Simulation summary

We ran r2SCAN meta-GGA on ZrGaIn2 in No. 139 and found that its volumetric mass density is 7.862 g/cm3, its mean nearest-neighbour distance is 2.904 angstrom, its a is 4.107 angstrom, its lattice constant c is 9.782 angstrom and its average distance from the In site to its 12 nearest neighbors is 3.097 angstrom. We ran DFT (PBEsol) on BGe2P in No. 122 and found that its electron band mass is 0.30 m0. When Hf2TiO6 in C2/m is calculated with r2SCAN meta-GGA, the hole effective mass m_h* harmonically averaged over directions is 3.256 m0, the max. Γ phonon freq. (computed cell) is 794.8 cm^-1 and the mixing enthalpy with respect to C2/m HfO2 and C2/m TiO2 is 11.38 meV per atom. When ZrPd6In in No. 123 is calculated with HSE06 hybrid DFT, the theoretical band gap E_g is 0.00 eV. We ran DFT-LDA on SrCuIn2Ge in No. 107 (in the SrAuIn2Ge lattice) and found that its D(E) averaged from about 0.2 eV below to about 0.2 eV above E_F is 0.240 states/eV per atom. When SrMgCo2Si2 in P-3m1 is calculated with DFT (PBEsol), the C13 is 34.96 GPa, the C33 is 145.3 GPa, the C44 is 48.54 GPa, the maximum local spin moment is 0.080 μB, the Poisson's ratio (Hill) is 0.227 and the v_L (polycrystal) is 5.904 km/s. We ran B1WC on Au2InGaO4 in No. 58 (remark: doubtful) and found that its theoretical minimum direct band gap is 1.009 eV. When TaZrS3Te in No. 156 (in the TaMoS3Te lattice) is calculated with HSE06+D3(BJ), the D(E) averaged from about 0.2 eV below to about 0.2 eV above E_F is 0.795 states/eV per atom.